DFT results

[LDA (VWN)] cubic Hf4Ni7Ge6 in Im-3m, no. 229, palladium-for-nickel substitution (6-fold site), doped with 14.3% palladium: density of states within about 0.4 eV of the Fermi level = 0.719 states/eV per atom
[vdW-DF] trigonal SrGaAl2As in P3m1, no. 156, cadmium-for-gallium substitution, 1 out of 6 (remark: doubtful: it includes the strain energy of another functional's geometry): substitution energy = 0.96 eV
[PBEsol] NbO2 in C2/m, (100) surface, 6.1 Å film: density of states within about 0.2 eV of the Fermi level = 0.530 states/eV per atom
[PBE] hexagonal MgZnO2 in P-6m2, no. 187, nitrogen-for-oxygen substitution (next to 3 Mg and 2 Zn), 1 out of 16: lattice constant a = 3.524 Å, lattice constant c = 4.318 Å, mean distance from the doped site to its 5 nearest neighbours = 2.074 Å, change in volume per atom = 0.243 %
[PBE] hexagonal ScIn2GaO6 (11-20) surface in P-6m2, no. 187, slab thickness = 5.1 Å: mean distance to the nearest neighbour = 1.977 Å, distance between the film's outermost nuclei = 3.660 Å, shortest distance between two atoms = 1.857 Å
[MS2] monoclinic Sn2Ge3CSi4 in Cm, no. 8 (remark: doubtful: it includes the strain energy of another functional's geometry): energy of formation = 0.30 eV per atom
[PBEsol] HfZr4N5 in I4/m, (001) surface, 4.5 Å film (remark: doubtful): density of states within about 0.2 eV of the Fermi level = 0.526 states/eV per atom
[r2SCAN] monoclinic ZrTiGeSi3 in C2, no. 5: density of states within about 0.2 eV of the Fermi level = 0.333 states/eV per atom